{"formula": "NiCo5Ge3", "sg": "P63/mcm, #193", "case": "at p = 2 GPa", "xc": "DFT-PBEsol", "calculated band gap [eV]": 0.00}
{"formula": "Ta3Cr5", "sg": "Cmmm, #65", "xc": "DFT-r2SCAN", "density of states within about 0.2 eV of the Fermi level [states/eV per atom]": 0.707}
{"formula": "MnTe2", "sg": "Cmce, #64", "case": "biaxial ε_∥ = +1.6%, (001) plane", "xc": "v2-sregTM", "density of states within about 0.2 eV of the Fermi level [states/eV per atom]": 0.470, "spin polarisation near the Fermi level [%]": 44.02, "largest spin moment on one atom [μB]": 3.229, "expt.": "unstrained MnTe2 (cubic, Pa-3): ordered moment = 5 μB (for Mn, 4.2 K)"}
{"formula": "Ni3AgCu2", "sg": "P3m1, #156", "xc": "DFT-r2SCAN", "density [g/cm³]": 9.433, "mean distance to the nearest neighbour [Å]": 2.480, "lattice constant a [Å]": 2.585, "lattice constant c [Å]": 12.50, "mean distance from the Ni site to its 12 nearest neighbours [Å]": 2.566}
{"formula": "MoB", "sg": "I41/amd, #141", "case": "under uniaxial strain of +1% in the [001] direction", "xc": "DFT-PBEsol", "density of states within about 0.2 eV of the Fermi level [states/eV per atom]": 0.331, "energy relative to the unstrained cell [meV/atom]": 1.473, "uniaxial stress, positive in tension [GPa]": 4.738}
{"formula": "Sr3SnS4", "sg": "Pm-3m", "xc": "DFT-PBEsol", "mean electron effective mass [m_e]": 0.11}
{"formula": "ReFe", "sg": "Pmma, #51", "xc": "mBEEF", "remark": "doubtful: it includes the strain energy of another functional's geometry", "formation energy [eV/atom]": 0.15}
{"formula": "MgGeH6", "sg": "R-3, #148", "xc": "SevenNet-l3i5 (machine-learned potential)", "shear modulus (Hill average) [GPa]": 15.38, "Young's modulus (Hill average) [GPa]": 36.58, "elastic constant C11 [GPa]": 35.55, "elastic constant C12 [GPa]": 3.32, "elastic constant C13 [GPa]": 14.26, "elastic constant C33 [GPa]": 49.60}
{"formula": "Sn3S5Te", "sg": "P31m, #157", "xc": "SG4", "mean electron effective mass [m_e]": 0.38}
{"formula": "RbTiBr3", "sg": "P63/mmc", "xc": "OFR2", "remark": "doubtful: the k-mesh, or the interpolation on it, may be too coarse", "largest spin moment on one atom [μB]": 1.076}
{"formula": "MnPtSn", "sg": "F-43m", "case": "on the lattice of UPtSn", "xc": "r²SCAN+SOC", "calculated band gap [eV]": 0.00}
{"formula": "MgIn2S4", "sg": "I422, #97", "case": "at p = 4 GPa", "xc": "DFT-HSE06", "onset of strong absorption (10 per μm) [eV]": 3.406, "reflectance at 589 nm [%]": 23.09, "refractive index at 589 nm": 2.849, "extinction coefficient at 589 nm": 0.054, "refractive index at 193 nm": 2.340, "extinction coefficient at 193 nm": 1.700}
{"formula": "Rb2CuRhF6", "sg": "Fm-3m, #225", "xc": "DFT-HSE06", "formation energy [eV/atom]": -2.20}
{"formula": "HgZn5S5Se", "sg": "P3m1", "xc": "DFT-r2SCAN", "volume [Å³/atom]": 21.0}
{"formula": "CsRbCu6Se4", "sg": "Cm, #8", "xc": "SevenNet-l3i5 (machine-learned potential)", "volume [Å³/atom]": 21.4}
{"formula": "NiSbO2", "sg": "C2221, #20", "case": "AFM stacking of FM (100) layers", "xc": "DFT (LDA)", "density of states within about 0.4 eV of the Fermi level [states/eV per atom]": 0.380, "largest spin moment on one atom [μB]": 0.828}
{"formula": "BaZrSn2O6", "sg": "P4mm, #99", "xc": "DFT-r2SCAN", "calculated smallest direct gap [eV]": 3.430}
{"formula": "PbTa2O6", "sg": "P-31m, #162", "xc": "DFT-r2SCAN", "calculated band gap [eV]": 3.08}
{"formula": "Lu3Co2Zn", "sg": "P4/mmm, #123", "case": "fixed Y3Co2Zn cell", "xc": "DFT-r2SCAN", "transverse speed of sound in a polycrystal [km/s]": 2.061, "elastic Debye temperature [K]": 246.7}
{"formula": "Sr2Mo2CP2", "sg": "C2/m, #12", "case": "biaxial ε_∥ = +1%, (100) plane", "xc": "MGGAC", "density of states within about 0.2 eV of the Fermi level [states/eV per atom]": 0.657}
{"formula": "Sr3Ta2TiO9", "sg": "P-3m1", "xc": "TM", "density of states within about 0.4 eV of the Fermi level [states/eV per atom]": 0.232}
{"formula": "Sc5Sb4S", "sg": "Immm, #71", "case": "under uniaxial strain of -2.4% in the [010] direction", "xc": "DFT (LDA)", "calculated band gap [eV]": 0.00}
{"formula": "CoPt3Ni2Si3", "sg": "Imm2, #44", "case": "under uniaxial strain of +1.5% in the [001] direction", "xc": "DFT-HSE06", "density of states within about 0.2 eV of the Fermi level [states/eV per atom]": 0.417}
{"formula": "HfV2N", "sg": "Cmc21, #36", "xc": "PBEsol+DMFT", "largest lasting moment of a d shell in the paramagnet [μB]": 0.538, "largest instantaneous moment of a d shell [μB]": 1.973, "mass enhancement of the quasiparticles": 1.450}